Calculated properties

[r2SCAN+U] KV4O9 [Pc]: volume = 14.2 Å³/atom
[r2SCAN+rVV10] Sn3TeSe2 [P3m1]: volume = 28.5 Å³/atom